formula, space group, case, functional, remark, γ_surf [J m⁻²]
BaAu2, P6/mmm, (10-12) surface, r2SCAN, -, 0.7
Hg2NiTeO6, R-3, (01-12) surface, r2SCAN, -, 0.9
Sc4SnN3(0001) surface, P6_3/mmc, -, r2SCAN, -, 2.0
NaB6(100) surface, Pm-3m, -, PBEsol, -, 1.6
SrPd2Zn3(21-30) surface, P6/mmm, -, r2SCAN, -, 1.0
Pd15P2(21-31) surface, R-3, -, r2SCAN+rVV10, -, 1.9
Sc3MgPt2, Pmc21, (001) surface, r2SCAN, -, 1.3
WC-type MoN(10-11) surface, -, -, r2SCAN, -, 1.8
monoclinic Sr2CdWO6(10-1) surface, -, -, r2SCAN+rVV10, perhaps lowered by a distortion, 1.2
Y3SnN2(10-11) surface, P6_3/mmc, -, r2SCAN, -, 1.3
Ti3Rh2Cd3(20-21) surface, P-62m, -, r2SCAN, -, 1.6
TiGe2O6(110) surface, P4_2/mnm, -, r2SCAN+rVV10, -, 1.2
Ag18FeN6Se5O18(10-12) surface, P3, -, r2SCAN, may be polar, 0.6
hausmannite (Mn3O4), -, (001) face, r2SCAN, may be polar, 1.1
Pd4PbAs3(121) surface, Imm2, -, r2SCAN, -, 0.7
Gd2Tl(21-30) surface, P6_3/mmc, -, r2SCAN, -, 1.0
MgAu2O4, I41/amd, (001) surface, r2SCAN+U+rVV10, may be polar, 1.1
Sc3HfTa2N6(010) surface, Cmcm, -, r2SCAN, -, 2.1
Ca7Ir16VO48(111) surface, P1, -, r2SCAN, may be polar, 1.0
ZrAu4(101) surface, Pnma, -, r2SCAN, -, 1.2
Ag8Cd3AuGe4Te12Se4(111) surface, Cm, -, r2SCAN+rVV10, -, 0.4
Mg2Au, Pnma, (101) surface, r2SCAN, -, 0.9
PdAu6(21-37) surface, R-3m, -, r2SCAN, -, 1.1
chalcopyrite CuAlSe2(101) surface, I-42d, -, r2SCAN, -, 0.5